[r2SCAN] 6H-BaFeO3 in P63/mmc, neutral O vacancy (site 1 of 2), 30-atom cell: density of states within about 0.4 eV of the Fermi level = 0.211 states/eV per atom, spin polarisation near the Fermi level = -72.04 %, net spin moment of the cell = 22 μB, largest spin moment on one atom = 3.749 μB
[HSE06] NiMn5 in P-62m, hexagonal: density of states within about 0.4 eV of the Fermi level = 0.831 states/eV per atom
[HISS] Zr5Pb3Se in P63/mcm, P substituting for Se, 1 in 4: density of states within about 0.4 eV of the Fermi level = 0.342 states/eV per atom
[AM05] AlNi4PdP in P4/mmm, tetragonal, Co_Pd, 1 in 4 (remark: doubtful: the average over energy may be far from the value at the Fermi level itself, and can even change the other way): density of states within about 0.4 eV of the Fermi level = 0.467 states/eV per atom